First-principles data

Compound & Space group & Functional & Theoretical lowest direct band-gap energy E$_{dir}$ [eV] \\
\hline
BeCd$_2$Te$_3$ & P3m1 & DD-r²SCANH+SOC & 1.943 \\